Calculated properties

Compound, Symmetry, Case, Method, Remark, Quadrupole coupling eQVzz/h of ⁹¹Zr [MHz], Net spin on the atom (in its Voronoi cell) [electrons]
monoclinic zirconium oxide, P21/c, "defect pair of a La substitutional on Zr and a F substitutional on O, charge +1, spin 1/2, on the O site with 3 Zr at a mean 2.09 Å, about C1 symmetry, nucleus: Zr with 7 O at 2.03 to 2.47 Å, 2.06 Å from the atom with the most spin", DD-PBE0 on HSE06 geometries, "a lower, rearranged state exists", 29.2, -0.015